Simulation summary

Ti3Zn2Ga (P4/mmm), (101) surface, 8.1 Å film
functional: DFT-LDA
remark: doubtful: it includes the strain energy of another functional's geometry
surface energy σ: 2.29 J m-2

Hf4C2AsSe (P-6m2), (11-20) face, 6.8 Å thick film
functional: PET-OMAD-S (machine-learned potential)
surface energy σ: 2.30 J m-2

MgHgZnS3 (Imm2), (010) surface, 8.0 Å film
functional: PET-OMat-S+D3(BJ) (machine-learned potential)
surface energy σ: 0.57 J m-2

AlB2-type ScZn2, (11-20) face, 8.6 Å thick film
functional: PET-OMAD-S (machine-learned potential)
surface energy σ: 1.54 J m-2